r²SCAN+rVV10 run on amorphous InGaZnO₄ surface carrying 6.9 × 10¹⁴ OH/cm², band of the bend of OH bonded to Ga and In (mixed with the bend of NH bonded to C and Si; the lower in wavenumber of 2 such; one mode per cell) at the reacting site before the step O-H* + O-SiH2(NHtBu)* → (O)2SiH2* + tBuNH2 (earlier: SiH2(NHtBu)2 binds at O-H and loses NHtBu as tBuNH2), A_cell = 1.2 nm² (remark: not checked against measurements; one small patch, and a learned potential made the glass) finished: per-cell infrared absorption intensity for light polarized normal to the surface = 27 km/mol
binary-encounter-Bethe (BEB) theory on G0W0 levels//ωB97X-D3(BJ) run on gaseous SnH(NMe2), name: (dimethylamido)hydridotin (remark: not checked against measurements) finished: total electron ionization cross section at 10 eV = 0.659 Å², total electron ionization cross section at 12 eV = 1.66 Å², total electron ionization cross section at 15 eV = 3.34 Å², total electron ionization cross section at 20 eV = 6.52 Å², total electron ionization cross section at 30 eV = 10.6 Å², total electron ionization cross section at 50 eV = 13.4 Å²
rev-vdW-DF2//r²SCAN+rVV10 run on Si(100)-(2×1), with one Cl on each dimer atom, etch step (*Si)2(*SiCl)SiCl + CF3(g) → (*Si)2SiCl(CF3) + *SiCl• (CF3• breaking the Si-Si dimer bond), 1.18 nm² cell (remark: not checked against measurements) finished: energy of adsorption before reaction (negative = favourable) = -0.15 eV, energy of the product state with respect to the non-interacting reactants = -0.33 eV
DFT (r2SCAN) run on amorphous indium gallium oxide with an atomic In:Ga ratio of 3:1, O atom (bonded to 3 In and 1 Ga at 2.05 to 2.16 Å), pristine, quenched model 6 (remark: such values missed their lab check; a learned potential made the glass) finished: C_Q(¹⁷O) = -1.80 MHz, quadrupolar asymmetry = 0.52
RPBE//r²SCAN+rVV10 run on initially bare tetragonal SrTiO3(001), TiO2-ended, after adsorbing 14.9 HCl per nm², removal of one surface atom as H2O(g), 1.21 nm² cell (remark: not checked against measurements; a rebuilt layer, which a real surface needn't reach; an upper bound) finished: removal energy at the easiest site found, with any ligands taken from the surface = 0.12 eV
DFT (PBEsol) run on perovskite BaTiO₃:(Bi,K) with 1 Bi and 1 K on the Ba sublattice, 8 formula units, minimum-energy configuration among those examined, no residual stress, sp. gr. Cm (remark: not checked against measurements; functionals give different space groups) finished: wavenumber of the lowest-lying optic mode at the Brillouin-zone centre (40-atom cell, no LO–TO splitting) = 41 1/cm, max. optical phonon freq. at Γ (40-atom cell, no NAC) = 788 1/cm
r²SCAN+rVV10 run on a-GeSe₂, one N2 molecule, min.-energy site, 1 cell, d(center–nearest atom) = 1.89 Å in pristine glass, min. contact d(N···Se) = 3.34 Å (remark: not checked against measurements; a learned potential made the glass; counted from a lower form of the glass) finished: solution energy E_sol (gas-phase reference, negative = bound) = -0.19 eV, zero-point vibrational energy (ZPVE) correction to the solution energy = 0.03 eV
r²SCAN + transition-state theory with a kT/h prefactor run on near-interface Si dangling bond with three C back-bonds at Al₂O₃/4H-SiC(0001), 0.8 Å into the 4H-SiC from interface 1, the Si face, (0001), of 4H-SiC against Al2O3, total charge 0, reaction: Si-H → H in one of that atom's back bonds (remark: one path at one site in one model; the same calculation in HSE06 missed its lab check) finished: log10 of the ZPE-corrected forward rate constant in s⁻¹ at 125 °C = -28.4, log10 of the ZPE-corrected forward rate constant in s⁻¹ at 400 °C = -11.3
HSE06-D3(BJ)//r²SCAN+rVV10 run on amorphous SiO2 with 4.1 OH per nm², reaction O-H* + O-Zr(NEt2)3* → (O)2Zr(NEt2)2* + HNEt2 (later ligand exchange; following O-H* + Zr(NEt2)4 → O-Zr(NEt2)3* + HNEt2; the grafted Zr is bonded to one O of the surface), 1.45 nm² cell (remark: not checked against measurements; may be largely strain; one patch of a glass that a learned potential made) finished: E(separated products) − E(initial state) = -0.09 eV, reaction energy excluding product desorption = -0.51 eV, volatile by-product desorption energy = 0.42 eV
RPBE run on diamond-cubic Ge (Fd-3m), C on Ge's site next to N on Ge's site, at the measured lattice, charge 0, C3v symmetry, local vibrational mode: the 2nd highest of 3, 2-fold degenerate (remark: the cell may be too small) finished: harmonic wavenumber for a supercell of 64 lattice sites with single-k-point sampling = 552 1/cm
r²SCAN+rVV10//rev-vdW-DF2 run on Ir–ligand bond scission in Ir(CH₃C(O)CHC(CH₂)O)(acac)* yielding Ir(acac)* + CH₃C(O)CHC(CH₂)O* on Ir(100), acac: acetylacetonate (remark: the same calculation in rev-vdW-DF2 missed its lab check; the barrier may be far too high, as the path may not begin at the reactant's lowest pose) finished: E_a from the adsorbed reactant = 1.34 eV
rev-vdW-DF2 run on F diffusion into the Si-terminated hexagonal MoSi₂(101̄1) surface, 4 F adatoms per cell (5.6 per nm²), the least tightly bound one going from its lowest-energy adsorbed state to its lowest-energy absorbed state up to 2.15 Å deep, the rest staying on the surface (remark: not checked against measurements; the saddle leads to a state with another adatom moved) finished: overall electronic energy barrier (w/o ZPVE) = 4.84 eV
RPBE on rescaled PBEsol geometries run on NiSi2, open step along [11-2] on the (111) surface, fluorite structure, unreconstructed, terrace ending in a whole Si-Ni-Si layer, one layer high, from the vicinal (597) surface with terraces 13.3 Å wide, lowest-energy edge termination in PBEsol at midway chemical potentials, whose least coordinated atom is Si with 5 neighbours, stoichiometric (remark: such dipoles came out smaller than the few measured ones) finished: dipole moment per step-edge period μ_step (positive for a work function decrease) = -0.371 D
DD-PBE0 on HSE06 geometries run on B1 magnesium oxide, pair made of magnesium-site gallium and oxygen-site nitrogen, charge -1, spin 1/2, about C4v symmetry, nucleus: O with 6 Mg at 2.08 to 2.14 Å, 4.91 Å from the atom with the most spin, mean of 4 alike (remark: this charge is never the stable one) finished: ¹⁷O Fermi contact term = -4.94 MHz, ¹⁷O anisotropic hfi parameter (A∥ − a)/2 = -0.26 MHz, C_Q(¹⁷O) = 0.37 MHz, net unpaired spin inside the atomic Voronoi polyhedron = 0.002 electrons
DFT (r2SCAN) run on Ni-for-Cu substitution at the coincidence-site-lattice interface of θ-CuAl₂(001) (Al-terminated) and α-quartz SiO₂(0001) (O-terminated), substitutional at the most loosely packed Cu site, 1.08 nm² per solute, 3:5 supercell matching, rotation 15°, in-plane strain in SiO₂ of 3.5% and -0.4% (remark: not checked against measurements; an idealized interface, with no sites tried inside the SiO2; the partner has distorted) finished: segregation energy from substitutional solution in the CuAl₂ bulk (negative when the solute is bound) = 0.06 eV
r²SCAN+rVV10 run on tetragonal (P42/nmc) Hf0.25Zr0.75O2 with Al on 6.25% of the cation sites and compensating vacancies on 1.56% of the O sites, stress-free, one quasi-random Zr23Hf7Al2O63 cell finished: mean Al charge state from Bader partitioning, positive for electron loss = 2.59 e, mean Zr charge state from Bader partitioning, positive for electron loss = 2.69 e, mean Hf charge state from Bader partitioning, positive for electron loss = 2.73 e, mean O charge state from Bader partitioning, positive for electron loss = -1.37 e
r²SCAN ΔSCF on r²SCAN+rVV10 geometries run on bare hexagonal La2O3(0001), surface O atom (bonded to 3 La, and to B of the adsorbate; 0.1 Å above the adsorbate-free surface's top heavy atom) beside reacted B2H6 (rearranged), coverage 0.83 per nm² (remark: its lab check passed, but had no case like this; the substrate's O line converged slowly; other products may be lower) finished: initial-state contribution to the O 1s core-level shift relative to the substrate peak = 0.93 eV
DFT-LDA run on polar orthorhombic ZrO₂ (Pca2₁) with N on 3.12% of anion sites, charge-compensated by vacancies on 1.56% of O sites, epitaxial (001) film, in-plane biaxial strain of -2%, Zr₃₂O₆₁N₂ supercell (remark: not checked against measurements) finished: calculated band-gap energy (counting any defect levels) = 3.3 eV
LAK on r²SCAN geometries run on InAlP₂:Zn (P-4m2, [Zn] = 6.8×10²⁰ cm⁻³, 6.25% of In sites), ordered alloy, neutral dopants in a periodic supercell, undoped r2SCAN lattice parameters, without SOC (remark: not checked against measurements) finished: energy of the conduction-band valley on the Γ→Z line at 0.21 of its length relative to the CB minimum, undoped host = 0.137 eV, doping-induced change in the energy of the electron valley at 0.21 along the Γ→Z line above the conduction band edge = -0.012 eV, E_C,R − E_CBM (undoped host) = 0.323 eV, change on doping in the energy of the conduction valley at R relative to the band edge = -0.017 eV
r²SCAN with half a core hole run on amorphous indium zinc oxide with an atomic In:Zn ratio of 5:1, O atom (neighbours In at 2.10 Å (which has 6 O), In at 2.19 Å (6 O), In at 2.29 Å (6 O), In at 2.39 Å (6 O)), quenched, defect-free, sample ID 6, 1 eV broadening applied, energy calibrant: measured ZnO peak (remark: such values missed their lab check; a learned potential made the glass) finished: O K-edge onset energy (σ = 0.25 Mb) = 531.03 eV, absorption-weighted mean photon energy ⟨E⟩ at the O K edge from 528 to 548 eV = 538.18 eV, energy position of peak 1 of 4 in the O K-edge X-ray absorption near-edge structure = 532.9 eV, O K-edge absorption peak energy (2nd of 4 peaks) = 535.6 eV, O K-edge XANES peak position (peak 3 of 4) = 538.3 eV, energy of the 4th of 4 peaks in the oxygen K-edge X-ray absorption spectrum = 543.7 eV
DFT (r2SCAN) run on substitutionally Br-doped w-CdS (P6₃mc), Br_S at 1.39% site fraction of the S sublattice, 2.8×10²⁰ cm⁻³, without spin-orbit coupling, r2SCAN+rVV10 cell size and shape kept as before doping, periodically spaced neutral dopants (remark: the same calculation in HSE06 missed its lab check) finished: calculated carrier-induced bandgap shift at matched electron density (undoped host, uniform neutralising background) = -0.008 eV, optical bandgap increase of the undoped host with as many excess electrons in a homogeneous neutralizing background = 0.762 eV, electron optical mass in the jellium-doped pure host at equal carrier density = 0.304 m_0, intraband plasma frequency of the pure host at equal electron doping with a homogeneous neutralizing background = 1.12 eV
r²SCAN+rVV10 run on 2H-molybdenum diselenide, molybdenum-site erbium (remark: this charge state isn't settled) finished: QTAIM charge of the Er atom with the defect in the 0 charge state = 1.63 e, QTAIM charge of the Er atom with the defect in the -1 charge state = 1.61 e
r²SCAN-D4/SMD//B3LYP-D4 run on the aqueous cleavage of the Si-Si bond of SiH-Si at a corner of a ten-atom cage cut from silicon and capped with H, as on a (111) face (a cluster model of silicon) by F⁻ with NH4⁺, 3 further explicit waters, etchant at 1 mol/L, its parts already together, direct path with no adduct (remark: this method missed its lab check; rough, as its top isn't a saddle; B3LYP-D4 and ωB97M-V disagree, so the saddle may be misplaced) finished: Gibbs free energy barrier at 25 °C (largest rise from the reactants or any preceding minimum) = 120.4 kJ mol⁻¹, log₁₀(k_TST/s⁻¹) per bond (25 °C, [preassociated etchant] = 1 M) = -8.3
rev-vdW-DF2 run on Ru(acac)2(CO)₂* → Ru(CH₃C(O)CHC(CH₂)O)(acac)(CO)₂* + H* (acac = acetylacetonate) on Ru(101̄5) with a preadsorbed NH layer of 5.9 per nm², 1.69 nm² cell, acac: acetylacetonate (remark: the search may have missed a lower arrangement of the layer) finished: TS C···H distance (bond cleavage) = 1.53 angstrom, magnitude of the imaginary frequency at the transition state in the rigid-slab approximation = 986 1/cm, net atomic Bader charges summed over the adsorbate in the transition state = -1.27 e, ZPE(TS) − ZPE(reactant state) = -0.17 eV
HSE06 on r²SCAN geometries run on amorphous indium gallium oxide with an atomic In:Ga ratio of 1:5, O atom (bonded to 3 Ga at 1.91 to 1.95 Å), pristine, quenched model 8 (remark: such values missed their lab check; a learned potential made the glass) finished: C_Q(¹⁷O) = 6.25 MHz
hybrid DFT (HSE06) run on rutile SnO2 (P42/mnm), V migration by the interstitial mechanism, path: the lowest for long-range travel along one line, charge +4 (remark: not checked against measurements) finished: migration barrier = 0.60 eV, migration volume (positive if pressure raises the barrier) = 3.4 Å³
r²SCAN on r²SCAN+rVV10 geometries run on α-Al₂O₃ (0001) (hydroxylated, bridging OH: 15.3 nm⁻²), adsorbed product of the step O-H* + WCl5 → O-WCl4* + HCl, θ = 0.73 nm⁻² (remark: the product may have lower forms) finished: E_vac(with adsorbate) − E_vac(without adsorbate) = 1.33 eV
r²SCAN+rVV10 run on clean Cu(111), C atom (bonded to 3 H and N; one of 4 alike) of intact adsorbed Hf(NEtMe)4, θ = 0.67 nm⁻² finished: shortest C–H bond = 1.09 angstrom, longest C-H bond distance = 1.10 angstrom, interatomic distance between bonded C and N atoms = 1.46 angstrom, vertical position with respect to the top non-H surface atom prior to adsorption = 2.8 angstrom
optB88-vdW//rev-vdW-DF2 run on reaction Mo((CH3)3CN)2(HN(CH3)2)(NH)* → Mo((CH3)3CN)2(NH)* + HN(CH3)2* on Mo/N-terminated β-Mo2N(001) (remark: this method puts whole depositions too far uphill) finished: energy of reaction with all species adsorbed separately = -0.75 eV
DFT (r2SCAN) run on β-Ga2O3 (C2/m), Li on Ga's site next to interstitial H, charge -1, on the Ga site with 4 O at 1.84 to 1.87 Å, atom: O with 1 H at 0.97 Å, 2 Ga at 1.99 Å and 1 Li at 2.05 Å, 1.0 Å from the defect finished: ground-state partial charge on oxygen from Bader analysis = -1.32 e, O Bader charge variation ΔQ with respect to the perfect lattice = -0.02 e
LC-ωPBE-D3(BJ)/SMD//B3LYP-D4 run on cleavage of the Si-H bond in SiH(OH)₂-H by aqueous F⁻, with 3 extra explicit water molecules and 1 M etchant, via an associative route other than the lowest route identified (remark: this method missed its lab check) finished: Gibbs free energy barrier at 25 °C (largest rise from the reactants or any preceding minimum) = 89.3 kJ mol⁻¹
DFT (PBEsol) run on cubic Mo (molybdenum) (Im3̄m), niobium atoms randomly occupying molybdenum lattice sites, 25.0 defects per 100 lattice sites finished: D_calc = 10.0 g/cm³, volumetric strain with respect to the ideal crystal with an equal number of sites (error bar of at least 0.5 percentage points) = 3.7 %